Computed values

## Br₂HNaZn in Pmmm, #47, under 15 GPa
DFT (PBE) results
electron effective mass: 0.59 mₑ

## NbW3Se8 in Imm2, at 4 GPa
PBE+D3(BJ) results
remark: doubtful
electronic density of states near the Fermi level (within about 0.4 eV): 0.261 states/eV per atom

## cubic perovskite CaCl₃Cs
PBE+D3 results
atomic volume: 32.0 A^3/atom

## Ge₆Ta₃V₇ in P-62m, #189, (10-10) plane strained biaxially by +4.5%
DFT (PBEsol) results
atomic volume: 15.3 A^3/atom

## Nb₂O₆Sr in P4/mmm, #123, +2.25% biaxial strain parallel to (001), zero out-of-plane strain
r2SCAN meta-GGA results
remark: doubtful
electron effective mass: 0.44 mₑ

## CuAu-ordered In₀.₅Ga₀.₅Sb, uniaxially strained by -1% along [110]
SCAN results
strain energy E_s: 0.425 meV per atom
uniaxial stress (+ tensile, − compressive): -0.487 GPa

## Al2SeS in Pmn21
GW (G₀W₀@PBEsol) results
theoretical VBM–CBM gap: 2.68 eV

## InSe in P6₃/mmc, #194
DFT (PBE) results
formation energy from the elements: -0.43 eV atom⁻¹
measured: InSe (phase not stated): formation enthalpy -120 kJ/mol

## Nb₅P₆ in P6₃/mcm, #193
DFT (PBE) results
density: 5.783 g cm⁻³
avg. NN distance r_NN: 2.508 angstrom
unit-cell parameter a: 6.079 angstrom
cell parameter along the c axis: 11.67 angstrom
average P-site bond length (5 nearest neighbors): 2.526 angstrom

## ordered Mg₀.₂₅Zn₀.₇₅O in Pmm2, #25, (001) plane strained biaxially by -0.75%
rigid-ion Morse (force field) results
strain energy E_s: 0.315 meV per atom
mean in-plane stress (negative in compression): -0.590 GPa

## BGaP₂ in R3m, #160
DFT (PBE) results
atomic volume: 16.1 A^3/atom

## Ge₂N₄Si in P2₁/m, #11, (001) plane strained biaxially by -0.75%
DFT-LDA results
atomic volume: 11.2 A^3/atom